Computed values

## manganese iron fluoride (MnFeF6) (P2/c)
r²SCAN+U results
maximum local moment m_max: 4.03 μ_B
magnetization: 0.00 T
lowest energy among non-FM spin configurations, referenced to FM: -64 meV per magnetic atom

## tantalum osmium antimonide (TaOsSb) (F-43m)
GGA-PBE results
magnetic moment: 0.00 μB per atom

## yttrium beryllium oxide (Y2Be2O5) (Cc)
r2SCAN meta-GGA results
mean atomic volume: 10.2 Å³/atom

## zinc iron scandium oxide (Zn4FeScO7) (P3m1)
r²SCAN+U results
calculated minimum direct energy gap: 1.87 eV